First-principles data

| Crystal | Space group | System | Functional | Total energy per atom referenced to zero strain [meV/atom] | Uniaxial stress (tension positive) [GPa] |
|---|---|---|---|---|---|
| W$_4$Mo$_3$ | I4/mmm | uniaxial [110] strain of +2%, laterally clamped | r2SCAN | 9.132 | 9.322 |